{"formula": "hydroxylated monoclinic HfO2(-111) with terminal and bridging OH densities of 2.3 and 2.3 nm⁻² respectively", "case": "band of the symmetric C-H stretch of CH3 bonded to C (one mode per cell) at the reacting site after the step O-H* + ZnEt2 → O-ZnEt* + C2H6, simulation cell of 1.3 nm²", "xc": "GGA-PBEsol", "remark": "not checked against measurements; the product may have lower forms", "integrated IR absorption intensity per cell, polarised along the surface normal [km/mol]": 0.8}
{"formula": "low quartz (SiO2)", "case": "C_O–Va_O center, total magnetic moment 0 μB for q = +2 and 1 μB for q = +1", "xc": "HSE06 + one-dimensional multiphonon theory", "remark": "an unsure charge correction; the repulsion is overstated; such values missed their lab check badly, and real capture can be far faster", "direct non-radiative multiphonon capture cross-section for holes at room temperature, defect initially in charge state +1 [cm²]": 1.7e-24, "direct non-radiative multiphonon capture cross-section for holes at 450 K, defect initially in charge state +1 [cm²]": 3.2e-23, "direct multiphonon hole capture coefficient at room temperature for the defect in charge state +1 [cm³/s]": 9.8e-18}